{"compound": "amorphous SiO2 surface with an OH density of 4.1 nm⁻²", "system": "reaction O-H* + HfI4 → O-HfI3* + HI, 1.45 nm² cell, gas at 10 Pa", "method": "transition-state theory on rev-vdW-DF2//r²SCAN+rVV10", "remark": "this method missed its lab check on sticking probabilities; one patch of a glass that a learned potential made; the adsorbed and transition states count from slightly different forms of the surface; the slab has a lower form", "lg(r_net / s⁻¹) per site, competing pathways excluded, T = 150 °C": 4.0, "lg(r_net / s⁻¹) per site, competing pathways excluded, T = 250 °C": 3.9, "lg(r_net / s⁻¹) per site, competing pathways excluded, T = 350 °C": 3.7, "lg(r_net / s⁻¹) per site, competing pathways excluded, T = 450 °C": 3.4}
{"compound": "a-Si3N4 surface bearing 4.3 NH2 groups and 4.3 NH groups per nm²", "system": "reaction N-H* + Hf(NMe2)4 → N-Hf(NMe2)3* + HNMe2 (Hf(NMe2)4 = tetrakis(dimethylamido)hafnium) at a full inhibitor layer of 1,2,4-triazole (bound by triazole + NH2* → C2H2N3* + NH3; 3.4 per nm²), 1.16 nm² cell, gas at 10 Pa", "method": "transition-state theory on HSE06-D3(BJ)//r²SCAN+rVV10", "remark": "not checked against measurements; its edge-sharing tetrahedra may be unusually reactive; no saddle was found; one patch of a glass that a learned potential made; the products lie above the transition state; the slab has a lower form; with estimated vibrations", "lg(r_net / s⁻¹) per site, competing pathways excluded, T = 150 °C": -10.6, "lg(r_net / s⁻¹) per site, competing pathways excluded, T = 250 °C": -9.8, "lg(r_net / s⁻¹) per site, competing pathways excluded, T = 350 °C": -9.2}
{"compound": "clean W(110) surface", "system": "reaction Mo(CO)6 → Mo(CO)5* + CO* at a full inhibitor layer of (dimethylamino)trimethylsilane (bound by SiMe3(NMe2) → SiC5H14N* + ½ H2; 2.0 per nm²), 1.48 nm² cell, gas at 10 Pa", "method": "transition-state theory on r²SCAN+rVV10", "remark": "not checked against measurements; from a constrained structure, not a true saddle; the inhibitors move aside, over an unknown barrier; the rate leaves out the wait in a deeper state, so may be far too fast; the top may be a constrained point on the way into the layer; with estimated vibrations", "lg(r_net / s⁻¹) per site, competing pathways excluded, T = 150 °C": 4.0, "lg(r_net / s⁻¹) per site, competing pathways excluded, T = 250 °C": 3.2, "lg(r_net / s⁻¹) per site, competing pathways excluded, T = 350 °C": 2.4}
{"compound": "clean Ru(0001) surface", "system": "reaction [C6H17N2Si]* + Ru(EtCp)2 → EtCp* + [C6H17N2Si]Ru(EtCp)* (Ru(EtCp)2 = bis(ethylcyclopentadienyl)ruthenium) at a full inhibitor layer of bis(dimethylamino)dimethylsilane (bound by SiMe2(NMe2)2 → SiC6H17N2* + ½ H2; 1.9 per nm²), 1.57 nm² cell, gas at 10 Pa", "method": "transition-state theory on optB88-vdW//r²SCAN+rVV10", "remark": "not checked against measurements; a structure isn't fully relaxed; from a constrained structure, not a true saddle; the final products' energy is unknown; with estimated vibrations", "lg(r_net / s⁻¹) per site, competing pathways excluded, T = 150 °C": -45.0, "lg(r_net / s⁻¹) per site, competing pathways excluded, T = 250 °C": -36.7, "lg(r_net / s⁻¹) per site, competing pathways excluded, T = 350 °C": -31.0}
{"compound": "amorphous HfO2 with 6.7 OH per nm²", "system": "reaction O-H* + Ru(cymene)(chd) → O-Ru(cymene)(chd·H)* (Ru(cymene)(chd) = (1,3-cyclohexadiene)(p-cymene)ruthenium), 1.19 nm² cell, gas at 10 Pa", "method": "transition-state theory on r²SCAN+rVV10", "remark": "this method missed its lab check on sticking probabilities; a lower path may exist; one patch of a glass that a learned potential made; the product can fall back, so it assumes a further step that takes 1 s", "lg(r_net / s⁻¹) per site, competing pathways excluded, T = 150 °C": -6.2, "lg(r_net / s⁻¹) per site, competing pathways excluded, T = 250 °C": -6.9, "lg(r_net / s⁻¹) per site, competing pathways excluded, T = 350 °C": -8.4, "lg(r_net / s⁻¹) per site, competing pathways excluded, T = 450 °C": -9.5}